{"compound": "amorphous InGaZnO4 quenched at 3 K/ps", "system": "In atom (with a share of the trapped electrons; neighbours O at 2.21, 2.23, 2.29, 2.33 and 2.60 Å; nearest metal Ga at 2.60 Å; 1.83 Å from the defect) at an O vacancy holding one H (charge -1; as H on metal; the missing O was bonded to 2 In and 1 Ga; nearest metals Ga at 1.5 Å, In at 1.8 Å, In at 2.3 Å, Zn at 3.1 Å and Zn at 3.2 Å)", "method": "LAK on r2SCAN geometries", "remark": "such values missed their lab check, which had only other elements; a learned potential made the glass; it may ionize in a larger cell; metals trap two of the electrons, and in HSE06 such forms are almost never as stable as charge +1", "¹¹⁵In quadrupolar coupling constant C_Q [MHz]": -272, "η (EFG)": 0.66}